r2SCAN-L gives Pd substituting for Cu in LaCu2Al3 (P6/mmm) (1 in 18) (remark: doubtful: it includes the strain energy of another functional's geometry) a substitution energy of -1.20 eV. DFT (PBEsol) predicts that trigonal In₂S (indium(I) sulfide) (P31m, trigonal) has a computed E_gap of 0.00 eV. r2SCAN meta-GGA gives orthorhombic intermetallic MgPtPd₄(100) (Cmmm, orthorhombic) (7.8 Å thin film) a work function Φ of 4.71 eV. HSEsol gives a (010)-oriented film of ordered Ga₀.₅Al₀.₅N (around 8 Å in thickness) an electron affinity (EA) of 2.53 eV. DFT-LDA gives tetragonal ordered Zr₀.₅Ti₁.₅Mn (P4/mmm, tetragonal) a DOS near E_F (about ±0.4 eV) of 1.242 states/eV per atom. HSE12s predicts that Tl2SeI4 (I4/mmm) has a computed largest energy gap near the Fermi level of 1.943 eV and a computed energy gap between occupied and unoccupied states of 1.943 eV. r2SCAN meta-GGA predicts that monoclinic MgCd₂Se₃ (magnesium cadmium selenide) (C2, monoclinic) has a cell volume per atom of 24.8 Å^3/atom. MACE-MPA-0 (machine-learned potential) predicts that monoclinic intermetallic RuIrCu₃Al₅ (Cm, monoclinic) has a cell volume per atom of 14.5 Å^3/atom.